Simulation summary

| Formula | Space group | Theory | Result |
|---|---|---|---|
| Rb2TlGe3F9 | P3m1, #156 | DFT-r2SCAN | V/N 19.6 Å3/atom |
| HgIn2Se4 | I-4, #82 | DFT-r2SCAN | effective mass of electrons 0.13 m0 |
| MgInGaS4 | R3m, #160 | r2SCAN+rVV10 | V/N 22.1 Å3/atom |
| NaSnF3 | P63mc | DFT-r2SCAN | total magnetic moment per atom 0.00 μB per atom |
| CsScI3 | P6_3/mmc, #194 | r2SCAN+rVV10, from the Fermi surface | average Drude plasma frequency 1.77 eV |
| Na5Li4Ta3S12 | I-42m, #121 | DFT-HSE06 | calculated band-gap energy 3.59 eV |
| GaBrCl | C2/m, #12 | r2SCAN+D4 | formation energy -1.05 eV/atom |
| La3InS6 | Pnn2 | DFT-r2SCAN | formation energy -2.09 eV/atom |